At the GFN1-xTB (tight binding) level, HgPb$_{3}$Te$_{4}$ (P$\bar{1}$, triclinic) (P$\bar{1}$ ordered phase) (remark: doubtful) shows a K$_{0}$ of 86 GPa.
At the DFT-r2SCAN level, InPd$_{7}$ (I4/mmm, tetragonal) shows a formation energy from the elements of -0.25 eV atom⁻¹.